crystal & symmetry & functional & bulk elastic modulus [GPa] \\
\hline
Ni$_4$ZnGaN$_2$ & P$\bar{6}$m2 & PET-OMat-S (machine-learned potential) & 151 \\
Nb$_8$Mn & I4/mmm & PBEsol & 191 \\